Calculated properties

We ran HISS on substitutional N on an O site near the amorphous SiO2/amorphous InGaZnO4 interface (d = 5.5 Å from interface 1 into a-SiO2, local coordination 2 × Si) (remark: one site in one model; shallow levels aren't counted; includes a wider rearrangement of the stack; a more oxidized form may be more stable; a charge that is stable in HSE06 wasn't tried in r2SCAN) and found that its equilibrium charge state for EF = E_VBM of a-InGaZnO4 is 5 e and its defect charge state with the Fermi level at the conduction band edge of amorphous InGaZnO4 is -1 e.